{"formula": "rhombohedral Ti4NH3", "sg": "R-3m", "xc": "DFT (r2SCAN)", "heat of formation [eV per atom]": -0.79}
{"formula": "orthorhombic Nb5B6", "sg": "Cmmm", "case": "dilute limit of Si doping", "xc": "DFT (r2SCAN)", "ΔH_sol(Si on B site) [eV]": 0.67, "solution energy of Si on the B site at saturation [eV]": 1.10, "relaxation volume of Si on the B site [Å³]": 7.8}
{"formula": "Ca6ZrO8", "sg": "Fm-3m", "xc": "r2SCAN, quasi-harmonic to first order", "mean linear thermal expansion coefficient at 300 K from r2SCAN [×10⁻⁶ K⁻¹]": 11.3, "mean αL (r²SCAN, 300–1000 K) [×10⁻⁶ K⁻¹]": 12.6, "average Grüneisen parameter at 300 K (r2SCAN)": 1.52, "αV BT (300 K, r²SCAN) [MPa/K]": 3.55}
{"formula": "post-perovskite PtCaO3", "xc": "G0W0 from r2SCAN", "one-shot GW band gap [eV]": 3.06}
{"formula": "tetragonal Pd2Ta5", "sg": "I4/mmm", "xc": "DFT (r2SCAN)", "density [g/cm3]": 15.52, "ΔE vs. competing phases [meV atom⁻¹]": 2, "cohesive energy of the solid [eV per atom]": 7.08, "N(EF) [per eV per atom]": 0.79}
{"formula": "Cd2SeS", "sg": "I-42d", "xc": "DD-RSH-CAM with spin-orbit coupling", "computed DD-RSH-CAM minimum direct gap minus fundamental gap [eV]": 0.00}
{"formula": "triclinic LaNbO6Te", "sg": "P-1", "xc": "DFT (r2SCAN)", "modulus of elasticity in shear [GPa]": 42, "Young modulus [GPa]": 110}
{"formula": "defect chalcopyrite Ga2HgTe4", "xc": "hybrid DFT (HSE06)", "heat of formation [eV per atom]": -0.41}